compound; case; method; remark; result
vacancy on the Ga site near the interface of SiO₂ on both polar surfaces of Al₀.₂₅Ga₀.₇₅N; d = 5.8 Å from interface 1 on the Al₀.₂₅Ga₀.₇₅N side, metal-polar Al₀.₂₅Ga₀.₇₅N (0001) contacting SiO₂, 4×N coordination; r²SCAN; "one site in one model; a metastable level in HSE06; the defect moves or rebonds away from this site; includes a wider rearrangement of the stack; not converged with the cell's size; an unsure charge correction; a broken-symmetry spin state; the same calculation in HSE06 missed its lab check"; transition level above valence band of Al0.25Ga0.75N (+3/+1) 0.25 eV
a Ga vacancy near the interface of Si3N4 on the polar faces of Al0.25Ga0.75N; 5.8 Å into the Al0.25Ga0.75N from interface 1, the metal face, (0001), of Al0.25Ga0.75N against Si3N4, at a site bonded to 4 N; r²SCAN; "one site in one model; the defect moves or rebonds away from this site; the same calculation in HSE06 missed its lab check"; "transition level above valence band of Al0.25Ga0.75N (+3/+2) 0.61 eV; transition level above valence band of Al0.25Ga0.75N (+2/0) 0.37 eV"
N on O's site near the interface of Al2O3 on Al0.25Ga0.75N(0001); 2.9 Å into the amorphous Al2O3 from interface 2, the N face, (000-1), of Al0.25Ga0.75N against Al2O3, at a site bonded to 3 Al; r²SCAN; "one site in one model; one charge is only metastable; its depth differs with its charge; the same calculation in HSE06 missed its lab check"; transition level above valence band of Al0.25Ga0.75N (+1/0) -0.41 eV